| Formula | Symmetry | System | Method | Remark | Result |
|---|---|---|---|---|---|
| MgO | Fm-3m | Pd migration by the interstitial mechanism, rock-salt, charge 0 | r2SCAN | - | migration barrier for 3D percolation 0.38 eV |
| SiC | - | Si-vacancy-assisted migration of Si-site Sb, 3C, charge state +1, unpaired electrons: 2 | HSE06 | this method missed its lab check | migration energy Em for 3D transport 6.45 eV |